Calculated properties

With r2SCAN+rVV10, we obtain for O-covered Ta(110) at a coverage of 3.3 O atoms/nm², starting from the clean surface (0.92 nm² cell) (remark: from a provisional projection) an average ICOHP of the O-Ta bonds for added O coordinated to 3 Ta of -4.86 eV and an average O–Ta ICOBI of added O atoms coordinated to 3 Ta of 0.60.